Simulation summary

Calculations on a free-standing 2D crystal of VSn2S4Se2 [C2/m] (2 layers thick) with rev-vdW-DF2 yield a density of states within about 0.2 eV of the Fermi level of 0.338 states/eV per atom, a spin polarisation near the Fermi level of 52.20 % and a largest spin moment on one atom of 0.906 μB.
With LDA, we obtain for a K2NbCl2Br4(001) slab [C2/m] (17.7 Å thick layer) a density of states within about 0.2 eV of the Fermi level of 1.090 states/eV per atom.
Calculations on BaCuBiAs [P4/nmm] with LDA yield a density of states within about 0.2 eV of the Fermi level of 0.542 states/eV per atom.
Calculations on a film with its surfaces parallel to the (001) planes of Ca3Mg2In2 (film thickness ~10 Å, plane indexed on the ordered lattice, Li replacing the outermost Ca atoms) with r²SCAN yield a density of states within about 0.2 eV of the Fermi level of 0.598 states/eV per atom.
With BEEF-vdW, we obtain for AuIn8 [I4/mmm] a density of states within about 0.2 eV of the Fermi level of 0.439 states/eV per atom.
Calculations on a film with its surfaces parallel to the (100) planes of Hf5In2 (around 13 Å thick, {211} surface in the parent cubic setting, substitutional Sc on the outermost Hf sites) with PBEsol yield a density of states within about 0.2 eV of the Fermi level of 1.170 states/eV per atom.
With r²SCAN, we obtain for a TiTe(010) slab [Pnma] (11.0 Å thick layer) a density of states within about 0.2 eV of the Fermi level of 0.625 states/eV per atom.
With vdW-DF, we obtain for a film with its surfaces parallel to the (110) planes of Ru2Co2NiSi10 (film thickness ~9 Å, plane indexed on the ordered lattice, V replacing the outermost Co atoms) a density of states within about 0.2 eV of the Fermi level of 0.416 states/eV per atom, a spin polarisation near the Fermi level of 11.65 % and a largest spin moment on one atom of 1.553 μB.
Calculations on a SrNiGe2(100) slab [Cmmm] (6.2 Å thick layer) with HSE06 yield a density of states within about 0.2 eV of the Fermi level of 0.380 states/eV per atom.
With HISS, we obtain for a film with its surfaces parallel to the (10-11) planes of SrZn2 (≈14-Å-thick layer) a density of states within about 0.2 eV of the Fermi level of 0.709 states/eV per atom.
With PBEsol, we obtain for a film with its surfaces parallel to the (101) planes of HfTiSi (≈10-Å-thick layer, indices in the ordered crystal's lattice basis) a density of states within about 0.2 eV of the Fermi level of 1.195 states/eV per atom.
With r²SCAN+D3(BJ), we obtain for a free-standing 2D crystal of 1T-PdSe2 [P-3m1] (4 layers thick) a density of states within about 0.2 eV of the Fermi level of 0.377 states/eV per atom.